DFT results

Calculations on rock salt BaSe [Fm-3m] with PBEsol yield a C$_{44}$ of 15.39 GPa, a ν (Hill average) of 0.262, a speed of sound (longitudinal, polycrystalline) of 3.720 km/s, a polycrystalline transverse sound velocity of 2.111 km/s and an elastic Debye temperature θ$_{D}$ of 213.4 K.
With PBEsol, we obtain for CsCl-type VMn a C$_{44}$ of 93.87 GPa, a ν (Hill average) of 0.292, a speed of sound (longitudinal, polycrystalline) of 7.525 km/s, a polycrystalline transverse sound velocity of 4.075 km/s and an elastic Debye temperature θ$_{D}$ of 601.3 K.
With PET-OMAD-S (machine-learned potential), we obtain for YGaN$_{2}$ [P3m1] a C$_{44}$ of 31.66 GPa, a ν (Hill average) of 0.375, a speed of sound (longitudinal, polycrystalline) of 5.803 km/s, a polycrystalline transverse sound velocity of 2.597 km/s and an elastic Debye temperature θ$_{D}$ of 356.6 K.
With PBEsol, we obtain for cubic ReO3 [Pm-3m] (at 20 GPa) a C$_{44}$ of 60.19 GPa, a ν (Hill average) of 0.321, a speed of sound (longitudinal, polycrystalline) of 8.299 km/s, a polycrystalline transverse sound velocity of 4.266 km/s and an elastic Debye temperature θ$_{D}$ of 612.9 K. As measured, ReO3 (ReO3 type, Pm-3m) at ambient pressure has a C44 of 68 GPa (single crystal, 303 K, free vibration resonance). As measured, ReO3 (cubic, Pm-3m) at ambient pressure has a Poisson's ratio of 0.235 (293 K, Hill average from single-crystal elastic constants, resonance) and a Debye temperature of 576.1 K (single crystal, 293 K, from elastic constants, from Hill average of single-crystal elastic constants, resonance).